DFT results

At the rSCAN level, the (100) surface plane of Zn3SSeTe (space group No. 44) (8.1 Å thick film) (remark: doubtful: it includes the strain energy of another functional's geometry) shows a surface energy σ of 0.36 J/m².
At the HISS level, the (110) surface plane of ordered La2AsTe0.5S0.5 (space group No. 74) (15.3 Å thick film) (remark: doubtful: it includes the strain energy of another functional's geometry) shows a surface energy σ of 0.56 J/m².
According to hybrid DFT (HSE06), the (001) surface plane of MgZnGa (space group No. 12) (14.8 Å thick film) (remark: doubtful: it includes the strain energy of another functional's geometry) has a surface energy σ of 0.68 J/m².
At the DFT (r2SCAN) level, the (110) surface plane of Al2GeSe (space group No. 122) (8.1 Å thick film) shows a surface energy σ of 0.73 J/m².
According to DFT (PBEsol), the (110) surface plane of BaGeAs2 (space group No. 122) (7.9 Å thick film) has a surface energy σ of 0.46 J/m².
At the MACE-MPA-0 (machine-learned potential) level, the (100) surface plane of CoCrAs2 (space group No. 31) (10.4 Å thick film) shows a surface energy σ of 1.16 J/m².
According to hybrid DFT (HSE06), the (11-20) surface of Ge3C (space group R-3m) (9.1 Å film) (remark: doubtful: it includes the strain energy of another functional's geometry) has a surface energy σ of 0.74 J/m².
According to PET-OMAD-S (machine-learned potential), the (11-20) surface plane of ordered Nb2CSi0.5Ge0.5 (space group No. 187) (8.0 Å thick film) has a surface energy σ of 2.50 J/m².
According to PET-OMAD-S (machine-learned potential), the (11-20) surface plane of MgLaPd4In2 (space group No. 166) (9.1 Å thick film) has a surface energy σ of 1.05 J/m².
At the hybrid DFT (HSE06) level, the (100) surface plane of Au2Ag12In5 (space group No. 12) (13.1 Å thick film) (remark: doubtful: it includes the strain energy of another functional's geometry) shows a surface energy σ of 0.73 J/m².
According to MACE-MPA-0 (machine-learned potential), the (110) surface plane of RhSn2 (space group No. 225) (11.2 Å thick film) has a surface energy σ of 0.79 J/m².
At the hybrid DFT (HSE06) level, the (11-20) surface plane of IrCo (space group No. 187) (4.0 Å thick film) (remark: doubtful: it includes the strain energy of another functional's geometry) shows a surface energy σ of 2.29 J/m².
At the r²SCAN+D3(BJ)-ATM level, the (010) surface of La2InGe (space group Amm2) (6.9 Å film) (remark: doubtful: the cell's symmetry or starting geometry may have kept it from a lower structure) shows a surface energy σ of 1.26 J/m².
At the DFT (r2SCAN) level, the (100) surface plane of BaMgSnAs2 (space group No. 36) (6.8 Å thick film) (remark: doubtful: it includes the strain energy of another functional's geometry) shows a surface energy σ of 0.60 J/m².
At the DFT (PBEsol) level, the (001) surface of RuGa2 (space group Fddd) (13.0 Å film) shows a surface energy σ of 1.90 J/m².
According to MACE-MPA-0 (machine-learned potential), the (110) surface plane of BaTiV2O8 (space group No. 12) (4.7 Å thick film) has a surface energy σ of 0.39 J/m².
At the DFT (PBEsol) level, the (100) surface plane of vanadium phosphide (space group No. 109) (14.1 Å thick film) shows a surface energy σ of 3.13 J/m².
According to MACE-MPA-0 (machine-learned potential), the (11-20) surface plane of LaIrAl2 (space group No. 160) (8.7 Å thick film) has a surface energy σ of 1.14 J/m².
According to HISS, the (100) surface plane of In2GaTe2Se (space group No. 107) (6.3 Å thick film) (remark: doubtful: it includes the strain energy of another functional's geometry) has a surface energy σ of 0.24 J/m².
At the hybrid DFT (HSE06) level, the (001) surface plane of Pd8InGa2 (space group No. 71) (18.2 Å thick film) (remark: doubtful: it includes the strain energy of another functional's geometry) shows a surface energy σ of 1.41 J/m².
At the DFT (r2SCAN) level, the (110) surface of Ni3Ga2Al (space group P4/mmm) (4.0 Å film) shows a surface energy σ of 1.45 J/m².
According to DFT (PBEsol), the (010) surface of Cd2HgSSe2 (space group Cmc21) (7.4 Å film) has a surface energy σ of 0.26 J/m².
At the EAM (force field) level, the (10-10) surface of FeCo4Pt (space group P6/mmm) (3.5 Å film) shows a surface energy σ of 2.41 J/m².
At the DFT-LDA level, the (010) surface plane of dicopper tin trisulfide (space group No. 44) (17.1 Å thick film) (remark: doubtful: it includes the strain energy of another functional's geometry) shows a surface energy σ of 0.47 J/m².